Computed values

At the r2SCAN+rVV10 level, ZrO2:Si,Sn (6.25 and 6.25 cat%, respectively) in the monoclinic P21/c phase (stress-free, one quasi-random Zr28Si2Sn2O64 cell) (remark: not checked against measurements; the monoclinic phase is strongly distorted; a more distorted form of the stress-free monoclinic phase is lower) shows a shortest pseudocubic lattice parameter of 5.109 angstrom, an intermediate-length cell edge in the pseudocubic setting of 5.115 angstrom and a longest pseudocubic lattice parameter of 5.378 angstrom.

At the CCSD(T)//ωB97X-D3(BJ) level, the gas-phase dissociative ionization e⁻ + CN → N + C⁺ + 2 e⁻ (parent molecule: cyano radical) (remark: not checked against measurements) shows an E_th (thermochemical, 0 K) of 18.75 eV.

At the CCSD(T)//ωB97X-D3(BJ) level, the OH⁻ + SiCl(OH)2 fragmentation channel in DEA to gaseous SiCl(OH)3 (remark: not checked against measurements) shows an E_th (thermochemical, 0 K) of 4.04 eV.

At the B2GP-PLYP-D3(BJ)//ωB97X-D3(BJ) level, the gas-phase electron-impact dissociative ionization MoH5 + e⁻ → MoH4⁺ (rearranged) + H + 2e⁻ (remark: not checked against measurements) shows an E_th (thermochemical, 0 K) of 9.95 eV.

At the r2SCAN+rVV10//rev-vdW-DF2 level, the reaction C6H6* + O* → cyclo[CCHCHCHCHCH]* + OH* on Mo(110) (remark: the same calculation in rev-vdW-DF2 missed its lab check) shows a transition-state energy relative to the separately adsorbed reactants of 1.54 eV.

At the DFT (r2SCAN) level, a complex of a C-for-O substitution and a vacant O site in HfO2 (Pca2_1, orthorhombic) (in its lowest form at each charge) (remark: not checked against measurements) shows a relaxation volume for q = -2, E_F at the VBM of 5.9 Å^3, a relaxation volume (charge state -2, electron reservoir at the CBM) of 2.3 Å^3, a strain derivative of the defect formation energy, dE_f/dε, for biaxial tension in the (001) plane, q = -2, E_F at the VBM of -137 meV/% and a slope of defect formation energy vs. tensile strain, uniaxial stress along [100], charge -2, Fermi level at the valence band edge of 3 meV/%.

At the ωB97X-D3(BJ) level, gaseous GaH(OtBu)⁻ (singlet, anion of: (tert-butoxo)hydridogallium) shows a Ga(center)–H(ligand) distance of 1.745 angstrom, a Ga–O separation of 1.918 angstrom and an angle between the Ga–H and Ga–O bonds of 98 deg.

According to DFT (r2SCAN), an O atom (bonded to 2 Ga and 1 Zn at 1.84 to 1.99 Å) in amorphous mixed oxide of indium, gallium and zinc in the atomic proportions 4:2:3 (defect-free, quenched sample 3) (remark: such values missed their lab check; a learned potential made the glass) has an oxygen-17 quadrupolar coupling C_Q of 5.31 MHz and a quadrupole asymmetry parameter η of 0.72.

According to optB88-vdW//PBE0-D3(BJ), the gas-phase reaction Al(N(CH3)2)2(dmap) → Al(N(CH3)2)(dmap) + N(CH3)2 (dmap: 1-dimethylamino-2-propoxide) (remark: not checked against measurements) has a reaction enthalpy at 298 K of 371.4 kJ/mol.

According to ωB97M-V//ωB97X-D3(BJ), the gas-phase dissociation CF3NF2 → NF2CF2 + F (parent molecule: pentafluoromethylamine) (remark: not checked against measurements) has a BDE(0 K) of 5.42 eV.

At the r2SCAN+rVV10 level, the band of the symmetric Si-Cl stretch of Cl bonded to Si (mixed with the skeletal bend at Si bonded to C, two Cl and O; one mode per cell) at the reacting site after the step O-H* + Si(nPr)Cl3 → O-Si(nPr)Cl2* + HCl on a-SiO2 surface at a coverage of 4.1 OH/nm² (1.5 nm² cell) (remark: one small patch, and a learned potential made the glass; the product may have lower forms) shows an avg. bond length (stretching bonds) of 2.054 angstrom and a longitudinal interatomic force constant (Cartesian IFC) of the bond of 13.8 eV/Å².

At the a collision-limit estimate on CCSD(T)//PBE0-D3(BJ) level, the gas-phase reaction LaCl3(PMe3) → LaCl3 + PMe3 (remark: not checked against measurements) shows a common logarithm of an upper bound on the high-pressure-limit rate constant in s⁻¹ at 200 °C of 5.4, a common logarithm of an upper bound on the high-pressure-limit rate constant in s⁻¹ at 300 °C of 7.7 and a common logarithm of an upper bound on the high-pressure-limit rate constant in s⁻¹ at 400 °C of 9.4.